First-principles data

compound, symmetry, method, remark, formation enthalpy [eV atom⁻¹]
Cr3Co5, Cmmm, DFT (r2SCAN), doubtful, 0.2